{"formula": "Pd1 Rh2 Ru1 (11-20)", "sg": "R-3m", "case": "5.4 Å thick film", "xc": "HSE12", "remark": "doubtful: it includes the strain energy of another functional's geometry", "γ_surf [J m⁻²]": 2.51}
{"formula": "Be1 Sb2 Si1 (110)", "sg": "I-42d", "case": "6.1 Å thick film", "xc": "LAK", "remark": "doubtful: it includes the strain energy of another functional's geometry", "γ_surf [J m⁻²]": 0.88}
{"formula": "Ca3Ni2Sn4", "sg": "C2/m", "case": "(010) surface, 9.1 Å film", "xc": "HSE06", "remark": "doubtful: it includes the strain energy of another functional's geometry", "γ_surf [J m⁻²]": 0.86}
{"formula": "Hg1 In4 Se3 (110)", "sg": "Pmn2_1", "case": "12.0 Å thick film", "xc": "HISS", "remark": "doubtful: it includes the strain energy of another functional's geometry", "γ_surf [J m⁻²]": 0.35}
{"formula": "Ca2 Cu1 Pd2 (100)", "sg": "Immm", "case": "4.2 Å thick film", "xc": "HISS", "remark": "doubtful: it includes the strain energy of another functional's geometry", "γ_surf [J m⁻²]": 0.95}
{"formula": "Ag2 Ba1 Ge1 S4 (001)", "sg": "I222", "case": "8.0 Å thick film", "xc": "PET-OMat-S (machine-learned potential)", "γ_surf [J m⁻²]": 0.23}
{"formula": "C3 Mo4 (11-20)", "sg": "R3m", "case": "6.0 Å thick film", "xc": "r2SCAN", "γ_surf [J m⁻²]": 2.62}
{"formula": "Ti6Bi2N", "sg": "P-3m1", "case": "(0001) surface, 4.8 Å film", "xc": "r2SCAN", "γ_surf [J m⁻²]": 1.45}
{"formula": "Ni1 Pt1 (11-20)", "sg": "P3m1", "case": "5.3 Å thick film", "xc": "LDA", "remark": "doubtful: it includes the strain energy of another functional's geometry", "γ_surf [J m⁻²]": 2.84}
{"formula": "La3 Ru1 Te1 (010)", "sg": "C2/m", "case": "6.5 Å thick film", "xc": "r2SCAN", "γ_surf [J m⁻²]": 0.85}
{"formula": "Se4 V3 (0001)", "sg": "P6_3/m", "case": "6.6 Å thick film", "xc": "PBEsol", "γ_surf [J m⁻²]": 0.97}
{"formula": "Bi5 Ge1 Pt3 (10-10)", "sg": "P31m", "case": "22.7 Å thick film", "xc": "HSE12", "remark": "doubtful: it includes the strain energy of another functional's geometry", "γ_surf [J m⁻²]": 0.65}
{"formula": "Sr2Cu2CoO2S2", "sg": "I4/mmm", "case": "(100) surface, 3.8 Å film", "xc": "r2SCAN", "γ_surf [J m⁻²]": 0.74}
{"formula": "Al1 Ge1 Sc1 (001)", "sg": "I4/mmm", "case": "13.7 Å thick film", "xc": "OFR2", "γ_surf [J m⁻²]": 0.98}
{"formula": "Ta (0001)", "sg": "P6_3/mmc", "case": "9.3 Å thick film", "xc": "r2SCAN", "γ_surf [J m⁻²]": 3.64, "experiment": "Ta (Im-3m): mean surface energy = 2.5 J/m² (solid-vapor, at the melting point)"}
{"formula": "In2 Ir1 Zn1 (11-20)", "sg": "P6_3/mmc", "case": "11.1 Å thick film", "xc": "r²SCAN+SOC", "remark": "doubtful: it includes the strain energy of another functional's geometry", "γ_surf [J m⁻²]": 1.06}